{"formula": "(001)-oriented NaMnF4 surface", "sg": "P21/c", "case": "5.6 Å film", "xc": "MACE-MPA-0 (machine-learned potential)", "surface formation energy [J/m^2]": 0.39}
{"formula": "rutile HfO2", "sg": "P42/mnm", "case": "(001) surface, 8.0 Å film", "xc": "PBEsol", "surface formation energy [J/m^2]": 2.17}
{"formula": "sinoite (disilicon dinitride oxide)", "case": "(010) surface, 5.5 Å film", "xc": "MACE-MPA-0 (machine-learned potential)", "surface formation energy [J/m^2]": 1.93}
{"formula": "(110)-oriented chalcopyrite copper indium diselenide surface", "case": "4.2 Å film", "xc": "CHGNet 0.3.0 (machine-learned potential)", "surface formation energy [J/m^2]": 0.18}
{"formula": "(010)-oriented B3SbAs2 surface", "sg": "Imm2", "case": "5.2 Å film", "xc": "r²SCAN", "surface formation energy [J/m^2]": 1.58}
{"formula": "(001)-oriented Fe4Co surface", "sg": "I4/mmm", "case": "21.1 Å film", "xc": "EAM (force field)", "surface formation energy [J/m^2]": 1.66}
{"formula": "(001)-oriented θ-alumina surface", "sg": "C2/m", "case": "11.0 Å film", "xc": "MACE-MPA-0 (machine-learned potential)", "surface formation energy [J/m^2]": 1.35, "expt.": "Al2O3 (phase not stated): mean surface energy = 0.905 J/m² (face)"}
{"formula": "(010)-oriented iridium(III) selenide surface", "sg": "Pbcn", "case": "12.6 Å film", "xc": "LAK", "remark": "doubtful: it includes the strain energy of another functional's geometry", "surface formation energy [J/m^2]": 0.94}
{"formula": "BaCuP", "sg": "P63/mmc", "case": "(11-20) surface, 4.1 Å film", "xc": "PBE", "remark": "doubtful: it includes the strain energy of another functional's geometry", "surface formation energy [J/m^2]": 0.71}
{"formula": "(100)-oriented Zn4Se2TeS surface", "sg": "I-42m", "case": "11.4 Å film", "xc": "PBEsol", "surface formation energy [J/m^2]": 0.86}
{"formula": "(110)-oriented zinc-blende hafnium carbide surface", "case": "7.1 Å film", "xc": "LDA", "remark": "doubtful: it includes the strain energy of another functional's geometry", "surface formation energy [J/m^2]": 2.33, "expt.": "HfC (phase not stated): mean surface energy = 1.825 J/m² (1773 K, multiphase equilibrium)"}
{"formula": "(100)-oriented ZrTi5N6 surface", "sg": "C2/m", "case": "6.4 Å film", "xc": "LDA", "remark": "doubtful: it includes the strain energy of another functional's geometry", "surface formation energy [J/m^2]": 2.01}
{"formula": "(110)-oriented TiAg surface", "sg": "P4/nmm", "case": "6.0 Å film", "xc": "WC", "remark": "doubtful: it includes the strain energy of another functional's geometry", "surface formation energy [J/m^2]": 1.99}
{"formula": "(110)-oriented BPC2 surface", "sg": "P2221", "case": "8.6 Å film", "xc": "vdW-DF-cx", "remark": "doubtful: it includes the strain energy of another functional's geometry", "surface formation energy [J/m^2]": 2.51}
{"formula": "NaAgO", "sg": "F-43m", "case": "(110) surface, 8.1 Å film", "xc": "PBE+D3(BJ)", "remark": "doubtful: it includes the strain energy of another functional's geometry", "surface formation energy [J/m^2]": 0.52}
{"formula": "(110)-oriented rutile tin dioxide surface", "case": "10.2 Å film", "xc": "revPBE+D3(BJ)", "remark": "doubtful: it includes the strain energy of another functional's geometry", "surface formation energy [J/m^2]": 1.45}
{"formula": "periclase (magnesium oxide)", "case": "(110) surface, 11.9 Å film", "xc": "rigid-ion Morse (force field)", "surface formation energy [J/m^2]": 2.02, "expt.": "MgO (Fm-3m): surface energy = 1.2 J/m² (experimental)"}
{"formula": "(110)-oriented TiVCN surface", "sg": "P4/mmm", "case": "8.3 Å film", "xc": "PET-MAD-S 1.6 (machine-learned potential)", "surface formation energy [J/m^2]": 1.35}
{"formula": "(001)-oriented molybdenum tetraphosphide surface", "sg": "C2/c", "case": "5.5 Å film", "xc": "PBE", "surface formation energy [J/m^2]": 1.01}
{"formula": "(111)-oriented Cu3Au-type Ni3Pt surface", "case": "8.3 Å film", "xc": "MEAM (force field)", "surface formation energy [J/m^2]": 1.61}
{"formula": "(11-20)-oriented ordered Mg0.2Cd0.8Se surface", "sg": "R3m", "case": "4.4 Å film", "xc": "PET-OMat-S (machine-learned potential)", "surface formation energy [J/m^2]": 0.24}
{"formula": "(001)-oriented orthorhombic cadmium metastannate surface", "case": "8.3 Å film", "xc": "PBE", "surface formation energy [J/m^2]": 1.03}
{"formula": "(0001)-oriented hcp cadmium surface", "sg": "P63/mmc", "case": "10.6 Å film", "xc": "PBEsol+D3(BJ)", "remark": "doubtful: it includes the strain energy of another functional's geometry", "surface formation energy [J/m^2]": 0.71, "expt.": "Cd (phase not stated): mean surface energy = 0.675 J/m² (563 to 573 K)"}
{"formula": "(0001)-oriented hexagonal lanthanum oxide surface", "sg": "P-3m1", "case": "12.1 Å film", "xc": "MACE-MPA-0 (machine-learned potential)", "surface formation energy [J/m^2]": 0.66}
{"formula": "(11-20)-oriented TaSiC2 surface", "sg": "R3m", "case": "4.8 Å film", "xc": "MACE-MPA-0 (machine-learned potential)", "surface formation energy [J/m^2]": 1.77}
{"formula": "(010)-oriented ZnSiPAs surface", "sg": "Cc", "case": "7.7 Å film", "xc": "PET-OMat-S (machine-learned potential)", "surface formation energy [J/m^2]": 0.72}
{"formula": "Au4Ag", "sg": "R-3m", "case": "(10-11) surface, 7.6 Å film", "xc": "EAM (force field)", "surface formation energy [J/m^2]": 1.07}
{"formula": "AuAg", "sg": "P-6m2", "case": "(11-20) surface, 5.7 Å film", "xc": "PBE", "remark": "doubtful: it includes the strain energy of another functional's geometry", "surface formation energy [J/m^2]": 1.00}
{"formula": "(010)-oriented orthorhombic palladium monogermanide surface", "case": "3.5 Å film", "xc": "PBEsol", "surface formation energy [J/m^2]": 1.17}
{"formula": "(100)-oriented AuCu2Sn surface", "sg": "Ama2", "case": "4.3 Å film", "xc": "PBEsol", "surface formation energy [J/m^2]": 1.01}
{"formula": "(11-20)-oriented YAlN2 surface", "sg": "R-3m", "case": "9.6 Å film", "xc": "PBEsol", "surface formation energy [J/m^2]": 1.91}
{"formula": "ilmenite-type ZnSnO3", "sg": "R-3", "case": "(0001) surface, 4.7 Å film", "xc": "PBEsol", "surface formation energy [J/m^2]": 0.44}